Computed values

Pd3Se8 [R-3, no. 148] was studied in r²SCAN, for the best-conducting or the mean polarisation (remark: above a zero of ε1 at 1.16 eV that is too damped to count), where its lowest plasmon energy (best-conducting or mean polarization) equals 20.63 eV.
LuCBr [C2/m, no. 12] was studied in r²SCAN+rVV10, for the best-conducting or the mean polarisation, where its lowest plasmon energy (best-conducting or mean polarization) equals 2.64 eV.